Calculated properties

DD-r²SCAN + one-dimensional multiphonon theory with HSE06 coupling predicts that Sc on Hf's site in HfSiO4 (space group I41/amd) (net spin 2 μB at charge +1 and 1 μB at charge 0) (remark: the same atoms are lower as another defect; a real capture probably passes through an excited state; from an extrapolated curve; near or past the s-wave limit, so it only shows fast capture; such values missed their lab check badly, and real capture can be far faster) has a direct multiphonon capture cross-section at 300 K (hole capture at charge 0) of 6.1e-14 cm².